Computed values

Calculations on monoclinic Ag2MgGeSSe3 (Cm) with MACE-MPA-0 (machine-learned potential) yield a VRH shear modulus G of 12.13 GPa, an isotropic Young's modulus in the Voigt–Reuss–Hill (VRH) scheme of 33.37 GPa, a Poisson's ratio (Hill) of 0.376, an isotropic aggregate VP of 3.614 km/s, an aggregate shear-wave velocity VS of 1.611 km/s and an elastic Debye temperature θD of 183.1 K.